First-principles data

gas-phase fragmentation of the FeCl2(CO)3⁻ anion to FeCl2(CO)2⁻ and neutral CO by ωB97M-V//ωB97X-D3(BJ) (remark: not checked against measurements; far from the other functionals) -> ΔE_diss(0 K) 0.22 eV
InBr2(C2H4)⁻ formation by gas-phase elimination of atomic Br from InBr3(C2H4)⁻ by ωB97M-V//ωB97X-D3(BJ) (remark: not checked against measurements) -> ΔE_diss(0 K) 2.14 eV